compound & space group & functional & remark & energy relative to the composition-weighted average of Ni$_6$Zn$_2$C and Co$_6$Zn$_2$C in their P4/mmm forms [meV/atom] \\
\hline
C1 Co4 Ni2 Zn2 & P4/mmm, #123 & r2SCAN & doubtful: it includes the strain energy of another functional's geometry & 0.825 \\